First-principles data

compound & symmetry & system & method & remark & result \\
\hline
free-standing (010) slab of monoclinic (P21/c) Hf$_{0.5}$Zr$_{0.5}$O$_2$ with 5 cation layers & - & Hf and Zr in alternate planes, bare & r2SCAN+rVV10 & the same calculation in HSE06 missed its lab check; the k-mesh can miss a band edge & bulk-referenced ionization potential (average of the two surfaces) 8.14 eV \\
α-cristobalite SiO2(101) with 4.9 single silanols per nm² & - & band of the torsion of OH bonded to Si (mixed with the bend of OH bonded to Ta; the higher in wavenumber of 2 such; one mode per cell) at the reacting site before the step Ta-O-H* + HfCl4 → Ta-O-HfCl3* + HCl (earlier: TaCl5 binds at O-H and loses Cl as HCl, then H2O replaces the grafted group's Cl with OH, releasing HCl (four times)), 1.6 nm² cell & DFT (PBEsol) & not checked against measurements; rough, from few k-points & integrated IR absorption intensity per cell, summed over both in-plane polarisations 88 km/mol \\
SiGe (F-43m) at 6.25% V occupancy of the Si site (1.5×10²¹ V atoms per cm³) & - & ordered alloy, periodic array of neutral dopants, at the undoped r2SCAN lattice & r2SCAN meta-GGA & the same calculation in HSE06 missed its lab check & relative spin-orbit correction to the hole conductivity mass (host bands held rigid, equal hole density) 5 % \\
(2×1)-reconstructed Si$_{0.5}$Ge$_{0.5}$(100) surface with each dimer atom terminated by one hydrogen atom & - & etch step (*Si)Ge(OH)3 + H2O(g) → *SiH + Ge(OH)4(g) (H2O breaking the last Ge-Si back bond; once the site has reacted with 2 H2O), at the Ge that starts bonded to O at 1.78, O at 1.79, O at 1.80 and Si at 2.39 Å, whose 2.39 Å bond breaks, 1.22 nm² cell & RPBE//r2SCAN+rVV10 & r2SCAN+rVV10 missed its lab check on barriers; a lower path may exist; one random arrangement of the alloy & forward barrier from the adsorbed state 1.80 eV; transition state energy E$_{TS}$ referenced to the free reactants 1.64 eV \\
bare Ru(0001) & - & band of the skeletal bend at W bonded to five F and three Ru (mixed with the Ru-F stretch of F bonded to Ru and W; the lower in wavenumber of 2 such; one mode per cell) at the reacting site before the step WF5* → WF4* + F* (earlier: WF6 dissociates at its bond to F), 1.0 nm² cell & r2SCAN+rVV10 & - & contribution of the assigned motion to the band 41 % \\
TiN(111), with a full layer of O in the places of the next N, and H on one O in three & - & reaction O-H* + AlMe3 → O-AlMe2* + CH4 (first ligand exchange), 0.93 nm² cell & RPBE//r2SCAN+rVV10 & r2SCAN+rVV10 missed its lab check on barriers & E$_a$ (relative to the adsorbed state) 0.23 eV; relative energy of the transition state (zero = separated reactants) -0.14 eV; reverse activation barrier measured from the adsorbed final state 0.94 eV \\
zinc-blende InAs & F-43m & Cr on In's site, charge +1, 2 unpaired electrons, no free-carrier scattering & HSE06 (partly with r2SCAN force constants) + T-matrix and Boltzmann transport & the same calculation in r2SCAN missed its lab check on dopants that give free carriers; the defect's scattering is probably a little low; leaves out scattering by the defect's spin or reorientation & κ$_L$ at 300 K with 1 × 10¹⁷ defects/cm³ 27.2 W/(m·K); κ$_{ph}$ (T = 300 K, n$_{def}$ = 1 × 10¹⁸ cm⁻³) 27.0 W/(m·K); phononic thermal conductivity at 300 K with 1 × 10¹⁹ defects per cubic centimetre 25.1 W/(m·K); phononic thermal conductivity at 300 K with 1 × 10²⁰ defects per cubic centimeter 16.8 W/(m·K); lattice thermal conductivity at 300 K for a defect concentration of 1 × 10²¹ cm⁻³ 7.21 W/(m·K) \\
zircon-type HfSiO$_4$ & - & $\mathrm{P_{Si}}$ defect, charge -1, atom: P with 3 O at 1.57 to 1.59 Å and 1 Si at 2.31 Å, part of the defect & r2SCAN meta-GGA & - & ground-state Bader charge of P 2.29 e \\
reaction Ir(C2H4)2(Cp)* → Ir(C2H4)(Cp)* + C2H4* on Ir(211) precovered with 7.7 CO per nm² & - & 1.82 nm² cell & harmonic transition-state theory on RPBE//rev-vdW-DF2 & any barrier to entering the layer is left out; may be too fast, as any rise to the separated fragments isn't counted & log₁₀ of the reaction probability per gas-surface collision at 300 °C, without blocking by the layer -24.7 \\
amorphous InGaZnO4 with 6.9 OH per nm² & - & band of the symmetric C-H stretch of CH3 bonded to Si (2 modes per cell) at the reacting site before the step O-H* + O-SiMe2(NMe2)* → (O)2SiMe2* + HNMe2 (earlier: SiMe2(NMe2)2 binds at O-H and loses NMe2 as HNMe2), 1.2 nm² cell & rev-vdW-DF2 & such values missed their lab check in r2SCAN+rVV10; one small patch, and a learned potential made the glass & intensity-weighted band centre (harmonic) 2922 cm^-1 \\
ZrSSe (S-Zr-Se from the top) on HfSe$_2$ in the AbC BcA stacking & - & sites lettered from the bottom, anions in capitals, strained to a common lattice & r2SCAN+rVV10 & not checked against measurements & Γ-point valence band edge referenced to the upper vacuum level -5.825 eV; VBM weight on layer 1 from the bottom 99 %; VBM weight on layer 2 from the bottom 1 %; E$_C$(M) − E$_{vac}$,top -5.151 eV; fraction of the CBM state localized on layer 1 from the bottom 10 %; fraction of the CBM state localized on layer 2 from the bottom 90 % \\
the reaction Zr(CH3O)(MeCp)2(CH3)* + H* → Zr(CH3O)(MeCp)(CH3)* + MeCpH* on Al-terminated D023-ZrAl3(110) & - & MeCpH: 1-methylcyclopentadiene & optB88-vdW//rev-vdW-DF2 & this method puts whole depositions too far uphill & reaction energy with each species adsorbed separately -0.28 eV \\
4H-SiC & P63mc & B on C's site next to Be on Si's site, in its lowest form at each charge & r2SCAN meta-GGA & the pair may not be bound; not checked against measurements & lowest principal elastic dipole moment at charge -3 and E$_F$ = E$_v$ (positive sign: defect expands the lattice) 2.6 eV; intermediate principal value of the elastic dipole tensor (positive = expansive) for charge state -3, Fermi level at the VBM 2.9 eV; highest principal component of the elastic dipole tensor, P$_{max}$ (charge state -3, Fermi level at the valence band maximum, positive for expansion of the host) 14.7 eV \\
C & Fd-3m & $\mathrm{W_{C}}$ defect, charge -1, spin 1/2, about D2d symmetry, nucleus: C with 4 C at 1.52 to 1.55 Å, 3.93 Å from the atom with the most spin, mean of 4 alike & PBEsol on HSE06 geometries & - & ¹³C isotropic hyperfine parameter a$_{iso}$ 3.75 MHz; b(¹³C) (where A∥ = a + 2b) 0.78 MHz; spin-up minus spin-down electron count in the atom's Voronoi cell 0.006 electrons \\
amorphous oxide with a metal composition of In:Ga:Zn = 3:1:2 & - & Zn atom (bonded to 4 O; 2.83 Å from the defect) at an O vacancy holding one H (charge -1; as H on metal; the missing O was bonded to 3 In; nearest metals In at 1.9 Å, In at 2.2 Å, In at 2.2 Å, Zn at 3.5 Å and Zn at 3.5 Å) & HSE06 on r2SCAN geometries & such values missed their lab check; a learned potential made the glass; it may ionize in a larger cell; metals trap two of the electrons, and in HSE06 such forms are almost never as stable as charge +1; includes a lasting rearrangement of the glass & C_Q(⁶⁷Zn) -19.6 MHz \\
bare m-ZrO$_2$(-111) surface & - & ordered monolayer of the phosphonic acid C11H25O4P (R-PO(OH)2 → RPO3H* + H*, R = 11-hydroxyundecyl, H* on a surface anion) & BEEF-vdW on rev-vdW-DF2 geometries & not checked against measurements; a small difference, which magnifies errors; at one density or more, a proton has passed between the heads, so the equation gives their average form; at one density or more, protons moved, so the layer isn't quite the equation's product & energy change per molecule added on taking the packing density from 2.25 to 4.51 per nm² (negative if energy is released) -1.7 eV \\
Al & Fm-3m & Br migration by the interstitial mechanism & PBEsol on rescaled r2SCAN geometries & not checked against measurements; the small cell strains the interstitial, raising its energy; the small cell strains the saddle, raising its energy; the barrier differs much at the rougher settings that chose the path & migration barrier for 3D diffusion without ZPE correction 0.32 eV; 3D diffusion barrier with r2SCAN zero-point correction 0.30 eV \\
gaseous TiI3 & - & name: titanium triiodide & binary-encounter-Bethe (BEB) theory on G0W0 levels//ωB97X-D3(BJ) & not checked against measurements & rate coefficient for ionization by electron impact (Maxwell–Boltzmann distribution, k_BT_e = 2 eV) 1e-15 m³/s; rate coefficient for ionization by electron impact (Maxwell–Boltzmann distribution, k_BT_e = 3 eV) 7.6e-15 m³/s; rate coefficient for ionization by electron impact (Maxwell–Boltzmann distribution, k_BT_e = 5 eV) 4.2e-14 m³/s; rate coefficient for ionization by electron impact (Maxwell–Boltzmann distribution, k_BT_e = 10 eV) 1.8e-13 m³/s \\
the reaction Mo(N(CH3)2)4(NH2)* → Mo(N(CH3)2)4* + NH2* on Mo/N-terminated β-Mo2N(001) & - & - & RPBE//rev-vdW-DF2 & - & energy barrier for the surface reaction from the adsorbed initial state 0.90 eV \\
Nd-doped monoclinic HfO$_2$ (P21/c) with Nd on 6.25% of cation sites and charge-compensating vacancies on 1.56% of O sites & - & clamped to the polar phase's (001) plane at 0% biaxial strain, in its own lowest orientation, one quasi-random Hf30Nd2O63 cell & r2SCAN+rVV10 & - & effective coordination number of Nd 6.2; mean bond distance of Nd to its bonded neighbours 2.315 Å; effective coordination number of Hf 6.6; mean bond distance of Hf to its bonded neighbours 2.125 Å; effective coordination number of O 3.4; mean bond distance of O to its bonded neighbours 2.131 Å \\
hydroxylated m-HfO$_2$(001) at a bridging OH coverage of 7.6 nm⁻² & - & Hf atom (in Cl2Hf; bonded to 2 Cl, and to 3 O of the surface) of the adsorbed product of the step O-H* + O-HfCl3* → (O)2HfCl2* + HCl (earlier: HfCl4 binds at O-H and loses Cl as HCl), coverage 0.95 per nm² & HSE06 ΔSCF on r2SCAN+rVV10 geometries & not checked against measurements; the product may have lower forms; less sure for a transition metal in a compound & Hf 4f7/2 XPS peak shift in binding energy, referenced to Hf with 4 bonded Cl neighbours in HfCl$_4$ vapour -2.62 eV \\
WOCl$_4$ adsorbed on the bare (110) facet of Mo & - & coverage 0.89 per nm², intact & r2SCAN+rVV10 & partly dissociated, with a bond stretched by over 18%; at best metastable, as a reacted form is lower in r2SCAN+rVV10 & surface deformation energy 0.56 eV; adsorbate strain energy (distortion/interaction analysis) 5.79 eV; interaction energy between the deformed adsorbate and the deformed surface -11.85 eV; nonlocal vdW term of the adsorption energy -0.87 eV; ZPE change on adsorption -0.02 eV; highest-frequency harmonic mode of the adsorbate 477 cm^-1 \\
Ti vacancy in a stack of monoclinic HfO2(010) between TiN(001) electrodes with 7.5 more O per nm² & - & 4.4 Å inside the electrode from interface 1, at a site bonded to 6 N, 9.4×10¹³ per cm² & LAK & one site in one model; not checked against measurements & formation energy (E$_F$ = electrode Fermi level, μ_Ti from hcp Ti) 3.04 eV \\
AlTi & P4/mmm & L10 structure, in uniaxial strain normal to (100), lateral lattice held & r2SCAN meta-GGA & run without spin, though a magnetic state lies lower at the highest stress; past the first instability in r2SCAN & lowest phonon frequency at 21% tensile strain (small-supercell wavevectors, translational modes excluded, negative if imaginary) -1.00 THz \\